{"formula": "Cs2SnSe3", "sg": "C2/m", "xc": "r²SCAN+rVV10", "shear modulus μ [GPa]": 5.0, "E [GPa]": 13.5, "Poisson coefficient": 0.35, "D_calc [g/cc]": 4.38, "B [GPa]": 14.1, "universal anisotropy": 7.9}